Compound, Space group, System, Functional, Remark, "[ρ(B) − ρ(0)]/ρ(0) (orbital, B ⊥ J, mean of three axes, Bλ = 100 T nm) [%]", "[ρ(B) − ρ(0)]/ρ(0) (orbital, B ⊥ J, mean of three axes, Bλ = 1000 T nm) [%]", "Longitudinal orbital MR ratio [ρ(B) − ρ(0)]/ρ(0) at Bℓ = 100 T nm, three-axis mean [%]", "Longitudinal orbital MR ratio [ρ(B) − ρ(0)]/ρ(0) at Bℓ = 1000 T nm, three-axis mean [%]"
barium iridium phosphide BaIr2P2, I4/mmm, r2SCAN structure, r2SCAN+SOC + Boltzmann transport with a constant mean free path, not checked against measurements, 0.50, 23, 0.26, 11
lanthanum iridium germanide LaIr3Ge2, P6/mmm, r2SCAN structure, r2SCAN+SOC + Boltzmann transport with a constant mean free path, not checked against measurements, 1.3, 25, 0.51, 10
hafnium molybdenum germanide HfMoGe, Pnma, "r2SCAN structure, axes b < a < c", r2SCAN+SOC + Boltzmann transport with a constant mean free path, not checked against measurements, 3.1, 75, 0.83, 16
YZn12, I4/mmm, r2SCAN structure, r2SCAN+SOC + Boltzmann transport with a constant mean free path, not checked against measurements, 2.9, 73, 1.8, 31
SrIrIn2, Cmcm, "r2SCAN structure, axes a < c < b", PBEsol + Boltzmann transport with a constant mean free path, not checked against measurements, 2.5, 56, 0.87, 17
ruthenium zinc antimonide Ru9Zn7Sb8, Fm-3m, r2SCAN structure, LAK + Boltzmann transport with a constant mean free path, not checked against measurements, 1.7, 68, 1.4, 36
niobium nickel silicide Nb4NiSi, P4/mcc, r2SCAN structure, r2SCAN + Boltzmann transport with a constant mean free path, not checked against measurements, 3.9, 79, 1.7, 25
intermetallic YZnAl, P6_3/mmc, r2SCAN structure, PBEsol + Boltzmann transport with a constant mean free path, not checked against measurements, 2.9, 62, 1.4, 25
lithium barium antimonide Li4Ba3Sb4, Immm, "r2SCAN structure, axes a < b < c", LAK + Boltzmann transport with a constant mean free path, "not checked against measurements; without dispersion, so weakly bound layers or chains may lie too far apart; its Fermi surface is small, so slight doping could change this greatly; it has a gap, or nearly one, in some functional, so may be no metal", 5.0, 250, 0.21, 1.5
YRh2Ge2, I4/mmm, r2SCAN structure, PBEsol + Boltzmann transport with a constant mean free path, not checked against measurements, 0.85, 24, 0.34, 12
niobium nitride Nb4N5, I4/m, r2SCAN structure, HSE06 + Boltzmann transport with a constant mean free path, not checked against measurements, 0.82, 30, 0.16, 4.6
calcium aluminum germanide CaAl2Ge2, P-3m1, r2SCAN structure, PBEsol + Boltzmann transport with a constant mean free path, not checked against measurements, 3.1, 99, 1.0, 16
skutterudite-type NiP3, -, r2SCAN structure, r2SCAN + Boltzmann transport with a constant mean free path, not checked against measurements, 3.3, 75, 1.4, 25
platinum indium arsenide Pt8In2As, P4/mmm, r2SCAN structure, PBEsol + Boltzmann transport with a constant mean free path, not checked against measurements, 3.0, 63, 1.3, 18
lithium rhodium boride Li2Rh3B2, Pbam, "r2SCAN structure, axes c < a < b", PBEsol + Boltzmann transport with a constant mean free path, not checked against measurements, 1.3, 34, 0.33, 8.2
1T-TiSe2, P-3m1, r2SCAN structure, PBEsol + Boltzmann transport with a constant mean free path, "not checked against measurements; without dispersion, so weakly bound layers or chains may lie too far apart; it has a gap, or nearly one, in some functional, so may be no metal; the lattice has imaginary phonons at 295 K in one or more functionals", 1.3, 63, 0.45, 12
intermetallic Y3Ni6Ga2, Im-3m, r2SCAN structure, r2SCAN+SOC + Boltzmann transport with a constant mean free path, not checked against measurements, 4.3, 95, 2.2, 29
B2 YTl, -, r2SCAN structure, r2SCAN + Boltzmann transport with a constant mean free path, not checked against measurements, 0.69, 39, 0.37, 17
ullmannite-type PdSbSe, -, r2SCAN structure, r2SCAN+SOC + Boltzmann transport with a constant mean free path, not checked against measurements, 2.0, 64, 0.86, 20
L12 ScRh3, -, r2SCAN structure, r2SCAN+SOC + Boltzmann transport with a constant mean free path, not checked against measurements, 0.70, 32, 0.17, 3.3
magnesium platinum phosphide MgPt5P, P4/mmm, r2SCAN structure, LAK + Boltzmann transport with a constant mean free path, not checked against measurements, 1.4, 30, 0.40, 12
intermetallic LuAu4, I4/m, r2SCAN structure, r2SCAN+SOC + Boltzmann transport with a constant mean free path, not checked against measurements, 1.0, 31, 0.68, 20
intermetallic Ca3Ni4Ga4, I-43m, r2SCAN structure, PBEsol + Boltzmann transport with a constant mean free path, not checked against measurements, 2.9, 86, 1.5, 22
intermetallic LiIrIn2, Fm-3m, r2SCAN structure, r2SCAN+SOC + Boltzmann transport with a constant mean free path, not checked against measurements, 0.23, 13, 0.19, 10
intermetallic Au2Bi, Fd-3m, r2SCAN structure, LAK + Boltzmann transport with a constant mean free path, not checked against measurements, 2.5, 72, 1.1, 11
intermetallic La7Ir3, P6_3mc, r2SCAN structure, HSE06 + Boltzmann transport with a constant mean free path, not checked against measurements, 6.9, 130, 2.6, 32
Ba2Mg3Si4, C2/m, "r2SCAN structure, axes b < a < c", PBEsol + Boltzmann transport with a constant mean free path, not checked against measurements, 6.9, 180, 3.3, 44
intermetallic HfOs2, P6_3/mmc, r2SCAN structure, PBEsol + Boltzmann transport with a constant mean free path, not checked against measurements, 2.6, 74, 1.2, 25
LaIrP, I41md, r2SCAN structure, PBEsol + Boltzmann transport with a constant mean free path, not checked against measurements, 2.0, 49, 0.55, 11
orthorhombic NiSi, Pnma, "r2SCAN structure, axes b < a < c", HSE06 + Boltzmann transport with a constant mean free path, not checked against measurements, 1.1, 26, 0.32, 8.1
lanthanum nickel silicide La3Ni4Si4, Immm, "r2SCAN structure, axes a < b < c", r2SCAN+SOC + Boltzmann transport with a constant mean free path, not checked against measurements, 2.6, 64, 0.79, 14
LiMgPdSb, F-43m, r2SCAN structure, LAK + Boltzmann transport with a constant mean free path, not checked against measurements; the lattice has imaginary phonons at 295 K in one or more functionals, 3.2, 110, 2.7, 33